Calculated properties

With LAK on r2SCAN geometries, we obtain for a Ga atom (bonded to 4 O; 3.09 Å from the defect) at interstitial H (charge -1; as H on metal; nearest metals Ga at 1.6 Å, Zn at 2.3 Å, Zn at 2.5 Å, In at 3.1 Å and Ga at 3.1 Å) in a-InGaZnO₄ obtained at a quenching rate of 270 K ps⁻¹ (remark: such values missed their lab check; a learned potential made the glass; usually not the lowest form at this charge) a ⁷¹Ga quadrupole coupling constant (C_Q) of 20.9 MHz.